Within r2SCAN, the Σ41 (540)[001] symmetric tilt grain boundary in diamond-cubic Si (remark: from thin grains and few k-points, so it can be tenths of an eV off; may depend on the cell's size) is found to have a calculated band gap of 0.61 eV. Cleavage through a sheet of interstitial H in the (10-10) plane of AlN (P63mc) (wurtzite structure, 6.47 H per nm² or 1 per primitive cell of the plane, neutral cell, cut between atomic planes 1.79 Å apart, with Al and N outermost on both sides) was studied in r2SCAN (remark: on a k-mesh that may miss the band edges), where its calculated bandgap at a rigid opening displacement of 0.25 Å equals 1.07 eV, its calculated bandgap at a rigid opening displacement of 0.45 Å equals 0.95 eV, its calculated bandgap at a rigid opening displacement of 0.65 Å equals 0.84 eV, its calculated bandgap at a rigid opening displacement of 0.9 Å equals 0.74 eV, its calculated bandgap at a rigid opening displacement of 1.4 Å equals 0.71 eV and its calculated bandgap at a rigid opening displacement of 2.2 Å equals 0.81 eV.